Calculated properties

We ran HSEsol on PbMg2Cl6 (P-31m) and found that its calculated least direct gap is 5.17 eV, its calculated band gap with spin-orbit coupling is 4.12 eV, its density is 3.51 g/cm³ and its energy above competing phases is 18 meV/atom.